orthorhombic ZnLa2O4 (Pnma), (110)-oriented surface
functional: r2SCAN
surface energy per unit area: 0.80 J m⁻²

rhombohedral PbCa3Se4 (R-3m), temperature: 300
functional: r2SCAN
phonon thermal conductivity κph in the direction where it is highest, from the Boltzmann equation with r2SCAN at 300 K: 2.48 W/m-K
lattice contribution to the thermal conductivity at 300 K (directional average, single isotope per element, r2SCAN + BTE): 2.26 W/m-K
four-phonon (4ph) share of scattering among the phonons responsible for heat transport at 300 K from the Peierls–Boltzmann equation in r2SCAN: 12.7 %
phonon mean free path at 50% cumulative lattice thermal conductivity at 300 K (BTE, r2SCAN): 9.6 nm
a-axis lattice thermal conductivity at 300 K (r2SCAN, phonon BTE): 2.48 W/m-K
κph(300 K) parallel to b from the Peierls–Boltzmann equation at the r²SCAN level: 2.48 W/m-K

CuBS2 (I-42d)
functional: Boltzmann equation in r2SCAN
relative coherence contribution to the lattice thermal conductivity at 300 K (BTE, r2SCAN): 1.93 %
κph anisotropy ratio (max/min, 300 K, r2SCAN-BTE): 1.16
lattice thermal conductivity along the least conductive direction at 300 K (r2SCAN): 10.99 W/m-K
mean fractional phonon linewidth at T = 300 K from r²SCAN Boltzmann transport calculations: 1.60 %
average κL at 300 K (BTE, r2SCAN): 11.60 W/m-K

monoclinic AsSeS (P21/c)
functional: r2SCAN+D4
ρ_calc: 4.07 g/cm3
energy above the convex hull of competing phases: 46 meV atom⁻¹

orthorhombic Al7Cu5Sr (Imm2)
functional: r2SCAN
ρ_calc: 5.02 g/cm3
energy above the convex hull of competing phases: 46 meV atom⁻¹
cohesive energy: 3.84 eV/atom
DOS at the Fermi level: 0.23 per eV per atom

orthorhombic Zn4TeSe3 (Pmn21)
functional: r2SCAN+rVV10
ρ_calc: 5.46 g/cm3
energy above the convex hull of competing phases: 16 meV atom⁻¹
cohesive energy: 2.91 eV/atom

CsCl-type AlSc
functional: r2SCAN, with independent particles
Im(ñ) of the film at 248 nm: 1.78
real part of the film's complex refractive index at 248 nm: 1.56

LuAlO3 (Pnma)
functional: HSE06
volume per atom: 9.9 Å3/atom